DFT results

At the r2SCAN level, ZnLaSbO (P4/nmm) (at 600 K) shows a grain-interior phonon thermal conductivity parallel to a at 100 nm grain size of 2.0 W/(m K), a b-axis lattice thermal conductivity of a single 100 nm grain of 2.0 W/(m K) and a lattice contribution to the thermal conductivity along c within one grain of size 100 nm of 0.54 W/(m K).
According to r2SCAN, Sn2MgCa3 (Ibam) (at 600 K) has a grain-interior phonon thermal conductivity parallel to a at 100 nm grain size of 0.83 W/(m K), a b-axis lattice thermal conductivity of a single 100 nm grain of 0.74 W/(m K) and a lattice contribution to the thermal conductivity along c within one grain of size 100 nm of 1.1 W/(m K).
According to r²SCAN+U, NiGeB2O6 (R-3) (at 600 K) has a grain-interior phonon thermal conductivity parallel to a at 100 nm grain size of 8.5 W/(m K), a b-axis lattice thermal conductivity of a single 100 nm grain of 8.5 W/(m K) and a lattice contribution to the thermal conductivity along c within one grain of size 100 nm of 5.5 W/(m K).
At the r²SCAN+U level, MnMgF4 (P2_1/c) (at 300 K) shows a grain-interior phonon thermal conductivity parallel to a at 100 nm grain size of 4.8 W/(m K), a b-axis lattice thermal conductivity of a single 100 nm grain of 4.6 W/(m K) and a lattice contribution to the thermal conductivity along c within one grain of size 100 nm of 5.6 W/(m K).
According to r2SCAN, In2Sc4O9 (P-3c1) (at 600 K) has a grain-interior phonon thermal conductivity parallel to a at 100 nm grain size of 3.4 W/(m K), a b-axis lattice thermal conductivity of a single 100 nm grain of 3.4 W/(m K) and a lattice contribution to the thermal conductivity along c within one grain of size 100 nm of 3.3 W/(m K).
At the r2SCAN level, Zn2GeO4 (R-3) (at 600 K) shows a grain-interior phonon thermal conductivity parallel to a at 100 nm grain size of 1.7 W/(m K), a b-axis lattice thermal conductivity of a single 100 nm grain of 1.7 W/(m K) and a lattice contribution to the thermal conductivity along c within one grain of size 100 nm of 2.9 W/(m K).
According to r²SCAN+rVV10, Al2Ca2Se5 (P-3m1) (at 300 K) has a grain-interior phonon thermal conductivity parallel to a at 100 nm grain size of 7.2 W/(m K), a b-axis lattice thermal conductivity of a single 100 nm grain of 7.2 W/(m K) and a lattice contribution to the thermal conductivity along c within one grain of size 100 nm of 0.57 W/(m K).
At the r²SCAN+rVV10 level, Ba2OI2 (Ibam) (at 300 K) shows a grain-interior phonon thermal conductivity parallel to a at 100 nm grain size of 0.55 W/(m K), a b-axis lattice thermal conductivity of a single 100 nm grain of 0.56 W/(m K) and a lattice contribution to the thermal conductivity along c within one grain of size 100 nm of 1.4 W/(m K).
According to r²SCAN+rVV10, SrCaSeS (R3m) (at 300 K) has a grain-interior phonon thermal conductivity parallel to a at 100 nm grain size of 5.2 W/(m K), a b-axis lattice thermal conductivity of a single 100 nm grain of 5.2 W/(m K) and a lattice contribution to the thermal conductivity along c within one grain of size 100 nm of 4.3 W/(m K).
According to r²SCAN+rVV10, Ge2SbS3 (P2_1/m) (at 300 K) (remark: metallic, and in good metals electrons carry most of the heat; the lattice part leaves out scattering by electrons, so may be too high) has a grain-interior phonon thermal conductivity parallel to a at 100 nm grain size of 0.50 W/(m K), a b-axis lattice thermal conductivity of a single 100 nm grain of 4.3 W/(m K) and a lattice contribution to the thermal conductivity along c within one grain of size 100 nm of 0.61 W/(m K).
At the r2SCAN level, Cu2Sr4O7 (P2_1/c) (at 600 K) shows a grain-interior phonon thermal conductivity parallel to a at 100 nm grain size of 2.0 W/(m K), a b-axis lattice thermal conductivity of a single 100 nm grain of 1.6 W/(m K) and a lattice contribution to the thermal conductivity along c within one grain of size 100 nm of 1.7 W/(m K).
At the r2SCAN level, CuY2Ge4O12 (P-1) (at 300 K) shows a grain-interior phonon thermal conductivity parallel to a at 100 nm grain size of 3.0 W/(m K), a b-axis lattice thermal conductivity of a single 100 nm grain of 2.9 W/(m K) and a lattice contribution to the thermal conductivity along c within one grain of size 100 nm of 2.9 W/(m K).